crystal  symmetry  system  theory  remark  result
PdPtTe2Se2  Pc  -  PBEsol  -  unit cell dimension a 6.365 Å; b 6.344 Å; lattice constant c 6.358 Å
Ga3MnBa  P4/mmm  Zn_Ga defect, 1 in 18  r2SCAN  doubtful: the k-mesh, or the interpolation on it, may be too coarse  unit cell dimension a 4.828 Å; lattice constant c 4.836 Å
Ba5Nb4O15  P-3m1  Hf substituting for Nb (3-fold site), 1 in 4  r2SCAN  -  unit cell dimension a 5.819 Å; lattice constant c 11.94 Å; ⟨d⟩ from the doped site to its 3 NNs 1.977 Å; volume change per atom 1.323 %
VNi2S4  Imma  -  PBEsol  -  unit cell dimension a 6.409 Å; b 6.895 Å; lattice constant c 9.475 Å
FeV3  Pm-3n  Cr_Fe defect, 1 in 8  r2SCAN  -  unit cell dimension a 4.623 Å; ⟨d⟩ from the doped site to its 12 NNs 2.595 Å; volume change per atom 0.551 %
Nb4Al3  Cmmm  -  r2SCAN  -  unit cell dimension a 5.188 Å; b 8.980 Å; lattice constant c 5.033 Å
Rb2RhCo2S4  Fmmm  Ir substituting for Co, 1 in 8  HSE06  -  unit cell dimension a 5.839 Å; b 10.16 Å; lattice constant c 14.32 Å; ⟨d⟩ from the doped site to its 4 NNs 2.320 Å; volume change per atom 0.716 %
SnAgMg  I4/mmm  Au_Ag defect, 1 in 10  r2SCAN  -  unit cell dimension a 3.241 Å; lattice constant c 24.66 Å; ⟨d⟩ from the doped site to its 8 NNs 2.815 Å; volume change per atom 0.082 %
V2MoAu  P4/mmm  -  r2SCAN  -  unit cell dimension a 3.142 Å; lattice constant c 6.012 Å; theoretical density 11.04 g/cm^3; ⟨dNN⟩ 2.646 Å; closest atom–atom distance 2.606 Å
MgZnRhO4  Imma  Ir substituting for Rh, 1 in 4  r2SCAN  -  unit cell dimension a 5.910 Å; b 6.099 Å; lattice constant c 8.387 Å; ⟨d⟩ from the doped site to its 6 NNs 1.987 Å; volume change per atom 0.541 %
Co5Ta3  Cmmm  -  PBEsol  -  unit cell dimension a 6.885 Å; b 7.731 Å; lattice constant c 3.829 Å; theoretical density 13.65 g/cm^3; ⟨dNN⟩ 2.510 Å; average distance from Ta to its 12 nearest neighbors 2.651 Å
TiAl4GeO10  Amm2  F_O defect (next to 2 Al and 1 Ti), 1 in 30  HSE06  -  unit cell dimension a 9.562 Å; b 3.589 Å; lattice constant c 9.339 Å; ⟨d⟩ from the doped site to its 3 NNs 1.990 Å; volume change per atom 0.569 %